DFT results

formula, space group, system, functional, remark, result, experiment
Mg5Zn2O7, C2/m, "(001) surface, 13.2 Å film", HSE06@PBE, -, computed band gap E_g 3.70 eV, -
CuCr2S4, I41/amd, "neutral Cu-on-Cr antisite, 28-atom cell, from the pure elements", GGA-PBEsol, -, E_f 2.02 eV, -
ZnNa6Ge2, No. 12, "(010) face, film thickness 10.4 Å", GGA-PBEsol, doubtful, vacuum work function 3.15 eV, -
MgCdZnS3, C2221, -, GGA-PBEsol, -, mass density 3.741 g cm⁻³; average nearest-neighbor distance 2.402 Å; cell length a 5.569 Å; b lattice parameter 17.02 Å; unit cell dimension c 5.586 Å; mean bond length at the Cd site for 4-fold coordination 2.515 Å, -
Pd2GeSi, No. 4, -, GGA-PBEsol, -, volume 14.9 Å³/atom, -
Ga2Te3, Cc, "(010) surface, 14.2 Å film", RPBE, doubtful: it includes the strain energy of another functional's geometry, specific surface energy 0.26 J/m2, -
rhombohedral Bi2Se3, -, -, r2SCAN meta-GGA, doubtful: it includes the strain energy of another functional's geometry, formation energy per atom -0.42 eV/atom, "formation enthalpy -33.9 kcal/mol (298 K, free-energy function of solid estimated, Knudsen effusion)"
HfZrO4, Pmmn, -, GGA-PBE, -, cell length a 3.612 Å; b lattice parameter 3.612 Å; unit cell dimension c 10.52 Å; mass density 8.074 g cm⁻³; average nearest-neighbor distance 2.076 Å; separation of the closest pair of atoms 2.073 Å, -